First-principles data

crystal  system  method  remark  result
InGaZnO4 (R3m) with Tl on 25% of the In sites (3.1×10²¹ cm⁻³)  crystal with Ga and Zn in separate layers, periodic array of neutral dopants, at the undoped r2SCAN lattice, no spin-orbit coupling  HSE06 on r2SCAN geometries  not checked against measurements  band velocity relative to the undoped band's (corrected for the array's band folding, conduction band, at the level that one electron per dopant would reach) 0.99; spectral weight kept by the unfolded band (conduction band, at the level that one electron per dopant would reach) 75 %; share of the band on Tl (conduction band, at the level that one electron per dopant would reach) 27 %; share of the band on the replaced atom before doping (conduction band, at the level that one electron per dopant would reach) 5.7 %
3C-SiC (F-43m) with B on 6.25% of the C sites (3.0×10²¹ cm⁻³)  periodic array of neutral dopants, at the undoped r2SCAN lattice, no spin-orbit coupling  LAK on r2SCAN geometries  not checked against measurements; the mass is rough, as the band is strongly mixed  band velocity relative to the undoped band's (corrected for the array's band folding, at the Fermi surface) 1.01
P63mc 4H-SiC with 1.56% substitution of C by N (7.6×10²⁰ cm⁻³)  dopants: neutral and periodic, site: quasi-cubic, neighbors: 4 Si, lattice: undoped r2SCAN, site symmetry: 3m, SOC: off  LAK on r2SCAN geometries  not checked against measurements; another form is close in energy, and other methods may prefer it  band velocity relative to the undoped band's (corrected for the array's band folding, at the Fermi surface) 1; spectral weight kept by the unfolded band (at the Fermi surface) 96 %; share of the band on N (at the Fermi surface) 3.5 %; share of the band on the replaced atom before doping (at the Fermi surface) 0.7 %
F-43m 3C-SiC with 1.56% Sb occupancy of the Si site (7.6×10²⁰ cm⁻³)  neutral dopants arranged periodically, fixed undoped r2SCAN cell, without spin-orbit interaction  TASK on r2SCAN geometries  not checked against measurements  band velocity relative to the undoped band's (corrected for the array's band folding, at the Fermi surface) 1; spectral weight kept by the unfolded band (at the Fermi surface) 99 %; share of the band on Sb (at the Fermi surface) 4.7 %; share of the band on the replaced atom before doping (at the Fermi surface) 1.1 %
Sn-doped β-Ga2O3 (C2/m, 4.17% of Ga sites substituted, 1.6×10²¹ cm⁻³)  ordered neutral dopants, site CN = 6 (O neighbors), undoped-host lattice (r2SCAN), site sym. m, w/o SOC  HSE06 on r2SCAN geometries  not checked against measurements  band velocity relative to the undoped band's (corrected for the array's band folding, at the Fermi surface) 1.03; spectral weight kept by the unfolded band (at the Fermi surface) 94 %; share of the band on Sn (at the Fermi surface) 7.7 %; share of the band on the replaced atom before doping (at the Fermi surface) 2.1 %
crystalline germanium (Fd-3m) doped to 1.4×10²¹ cm⁻³ with substitutional phosphorus (3.12 atomic percent)  periodic dopants in charge state q = 0, undoped lattice parameters from r2SCAN, w/o SOC, CB edge taken as Ec(L)  TASK on r2SCAN geometries  not checked against measurements  band velocity relative to the undoped band's (corrected for the array's band folding, at the Fermi surface) 0.98; spectral weight kept by the unfolded band (at the Fermi surface) 85 %; share of the band on P (at the Fermi surface) 8.9 %; share of the band on the replaced atom before doping (at the Fermi surface) 3.1 %
2H-MoSe2 (P63/mmc) containing 2.0×10²¹ cm⁻³ substitutional Nb_Mo defects (12.5% of Mo sites)  bulk layered structure, periodically repeated neutral impurities, r2SCAN+rVV10 lattice of the pure host, spin-orbit coupling not included  TASK on r2SCAN+rVV10 geometries  not checked against measurements  band velocity relative to the undoped band's (corrected for the array's band folding, at the Fermi surface) 0.97; spectral weight kept by the unfolded band (at the Fermi surface) 88 %; share of the band on Nb (at the Fermi surface) 7.2 %; share of the band on the replaced atom before doping (at the Fermi surface) 9.5 %
c-Si (Fd-3m) at a substitutional Al doping level of 3.9×10²⁰ cm⁻³ (atomic fraction 0.781%)  neutral dopants arranged periodically, fixed undoped r2SCAN cell, without spin-orbit interaction  LAK on r2SCAN geometries  not checked against measurements  band velocity relative to the undoped band's (corrected for the array's band folding, at the Fermi surface) 0.94; spectral weight kept by the unfolded band (at the Fermi surface) 86 %; share of the band on Al (at the Fermi surface) 3.4 %; share of the band on the replaced atom before doping (at the Fermi surface) 0.8 %